{"formula": "hexagonal Mg (0001) grown on hexagonal MnBi (10-11)", "xc": "r2SCAN+rVV10", "work of interfacial separation [J m⁻²]": 1.21, "shortest interfacial contact distance [Å]": 2.75, "ΔΦ (Mg relative to MnBi) [eV]": 0.341}
{"formula": "P4mm BaTiO3(110) on Fm-3m HfO2(110)", "xc": "r2SCAN+rVV10", "work of interfacial separation [J m⁻²]": 1.99, "shortest interfacial contact distance [Å]": 1.93, "interfacial dipole energy [eV]": -0.0878}
{"formula": "cubic Pt (111) grown on orthorhombic SnWO4 (010)", "xc": "r2SCAN+rVV10", "remark": "this method failed a lab check: work of separation", "work of interfacial separation [J m⁻²]": 1.46}
{"formula": "Fm-3m Cs2PbCl6(111) on I41/amd CaCrO4(100)", "xc": "r2SCAN+rVV10", "work of interfacial separation [J m⁻²]": 0.371, "shortest interfacial contact distance [Å]": 2.92, "interfacial dipole energy [eV]": -0.905}
{"formula": "Pnma IrSi(011) on Im-3m W(110)", "xc": "r2SCAN+rVV10", "work of interfacial separation [J m⁻²]": 4.42, "shortest interfacial contact distance [Å]": 2.43, "ΔΦ (IrSi relative to W) [eV]": -0.162}
{"formula": "Fm-3m BaF2(110) on I-42d CuGaTe2(110)", "xc": "r2SCAN+rVV10", "work of interfacial separation [J m⁻²]": 0.548, "shortest interfacial contact distance [Å]": 1.90, "interfacial dipole energy [eV]": -2.05}
{"formula": "cubic MgSe2 (100) grown on cubic LiF (100)", "xc": "r2SCAN+rVV10", "work of interfacial separation [J m⁻²]": 0.197, "shortest interfacial contact distance [Å]": 2.03, "interfacial dipole energy [eV]": 1.82}
{"formula": "P4/mmm TiAl(101) on Pnma Cd2GeAs4(100)", "xc": "r2SCAN+rVV10", "remark": "this method failed a lab check: work of separation", "work of interfacial separation [J m⁻²]": 1.83}
{"formula": "orthorhombic Sr2Ta2O7 (010) grown on tetragonal CuGaSe2 (101), fit 2", "xc": "r2SCAN+rVV10", "work of interfacial separation [J m⁻²]": 0.405, "shortest interfacial contact distance [Å]": 1.98, "interfacial dipole energy [eV]": -0.763}
{"formula": "orthorhombic MoP2 (010) grown on hexagonal Ru (10-11), fit 2", "xc": "r2SCAN+rVV10", "work of interfacial separation [J m⁻²]": 3.72, "shortest interfacial contact distance [Å]": 2.18, "ΔΦ (MoP2 relative to Ru) [eV]": -0.110}
{"formula": "cubic GaP (110) grown on cubic BN (110)", "xc": "r2SCAN+rVV10", "work of interfacial separation [J m⁻²]": 0.364, "shortest interfacial contact distance [Å]": 1.83, "interfacial dipole energy [eV]": -0.586}
{"formula": "P42/nmc ZrO2(001) on R-3m BaTiF6(10-10)", "xc": "r2SCAN+rVV10", "work of interfacial separation [J m⁻²]": 1.17, "shortest interfacial contact distance [Å]": 1.92, "interfacial dipole energy [eV]": 0.253}
{"formula": "orthorhombic V2MoO8 (010) grown on cubic SrTiO3 (110)", "xc": "r2SCAN+rVV10", "work of interfacial separation [J m⁻²]": 2.09, "shortest interfacial contact distance [Å]": 1.77}
{"formula": "Cmc21 Si2N2O(110) on R-3 MgTiO3(01-12)", "xc": "r2SCAN+rVV10", "work of interfacial separation [J m⁻²]": 2.73, "shortest interfacial contact distance [Å]": 1.66, "interfacial dipole energy [eV]": 0.983}
{"formula": "tetragonal Sn (101) grown on tetragonal TaP (101)", "xc": "r2SCAN+rVV10", "work of interfacial separation [J m⁻²]": 1.98, "shortest interfacial contact distance [Å]": 2.64, "ΔΦ (Sn relative to TaP) [eV]": -0.634}
{"formula": "hexagonal CdSe (11-20) grown on orthorhombic SrH2 (100)", "xc": "r2SCAN+rVV10", "work of interfacial separation [J m⁻²]": 0.692, "shortest interfacial contact distance [Å]": 1.82, "interfacial dipole energy [eV]": 0.635}
{"formula": "cubic ScPd3 (111) grown on rhombohedral AlF3 (0001), fit 2", "xc": "r2SCAN+rVV10", "remark": "this method failed a lab check: work of separation", "work of interfacial separation [J m⁻²]": 1.21}
{"formula": "hexagonal Ti2GaC (0001) grown on hexagonal WC (10-11)", "xc": "r2SCAN+rVV10", "work of interfacial separation [J m⁻²]": 4.95, "shortest interfacial contact distance [Å]": 2.33, "ΔΦ (Ti2GaC relative to WC) [eV]": 0.618}
{"formula": "tetragonal MnAl (001) grown on cubic Na2O (111)", "xc": "r2SCAN+rVV10", "remark": "this method failed a lab check: work of separation", "work of interfacial separation [J m⁻²]": 0.432}
{"formula": "cubic TiTc (111) grown on orthorhombic TiSi (001)", "xc": "r2SCAN+rVV10", "work of interfacial separation [J m⁻²]": 4.82, "shortest interfacial contact distance [Å]": 2.32, "ΔΦ (TiTc relative to TiSi) [eV]": 0.254}
{"formula": "cubic AlAs (110) grown on cubic ZnGa2O4 (100), fit 2", "xc": "r2SCAN+rVV10", "work of interfacial separation [J m⁻²]": 2.44, "shortest interfacial contact distance [Å]": 1.79, "interfacial dipole energy [eV]": -0.0776}
{"formula": "monoclinic HfSe3 (001) grown on cubic Si (110)", "xc": "r2SCAN+rVV10", "work of interfacial separation [J m⁻²]": 1.73, "shortest interfacial contact distance [Å]": 2.24, "interfacial dipole energy [eV]": -0.00650}
{"formula": "orthorhombic HfGeTe4 (010) grown on orthorhombic Ag2O3 (110)", "xc": "r2SCAN+rVV10", "work of interfacial separation [J m⁻²]": 1.60, "shortest interfacial contact distance [Å]": 1.83, "interfacial dipole energy [eV]": -1.66}
{"formula": "rhombohedral NiS (02-21) grown on cubic InSb (110)", "xc": "r2SCAN+rVV10", "remark": "this method failed a lab check: work of separation", "work of interfacial separation [J m⁻²]": 0.711}
{"formula": "cubic LaS (100) grown on cubic Au (111), fit 4", "xc": "r2SCAN+rVV10", "work of interfacial separation [J m⁻²]": 1.97, "shortest interfacial contact distance [Å]": 2.94, "ΔΦ (LaS relative to Au) [eV]": -3.19}
{"formula": "cubic NbIr3 (110) grown on orthorhombic Ca3GeO (121)", "xc": "r2SCAN+rVV10", "remark": "this method failed a lab check: work of separation", "work of interfacial separation [J m⁻²]": 2.57}
{"formula": "Pm-3m LaZn(100) on Fm-3m TiN(100)", "xc": "r2SCAN+rVV10", "work of interfacial separation [J m⁻²]": 1.69, "shortest interfacial contact distance [Å]": 1.97, "ΔΦ (LaZn relative to TiN) [eV]": 1.31}
{"formula": "Pm-3m Ca3SnO(110) on F-43m BeS(110)", "xc": "r2SCAN+rVV10", "work of interfacial separation [J m⁻²]": 0.564, "shortest interfacial contact distance [Å]": 2.86, "interfacial dipole energy [eV]": -1.21}
{"formula": "cubic Cu2O (111) grown on hexagonal K3Sb (0001)", "xc": "r2SCAN+rVV10", "work of interfacial separation [J m⁻²]": 1.18, "shortest interfacial contact distance [Å]": 2.46, "interfacial dipole energy [eV]": 3.17}
{"formula": "cubic LaMg3 (100) grown on W (111) [Im-3m], fit 4", "xc": "r2SCAN+rVV10", "work of interfacial separation [J m⁻²]": 3.07, "shortest interfacial contact distance [Å]": 2.70, "ΔΦ (LaMg3 relative to W) [eV]": -0.821}
{"formula": "cubic Sc4C3 (110) grown on cubic Ge (110)", "xc": "r2SCAN+rVV10", "work of interfacial separation [J m⁻²]": 2.67, "shortest interfacial contact distance [Å]": 1.97, "interfacial dipole energy [eV]": -2.34}
{"formula": "P-4m2 AlInAs2(100) [zincblende (110)] on Pna21 CdP2(100)", "xc": "r2SCAN+rVV10", "work of interfacial separation [J m⁻²]": 0.512, "shortest interfacial contact distance [Å]": 2.42, "interfacial dipole energy [eV]": 0.420}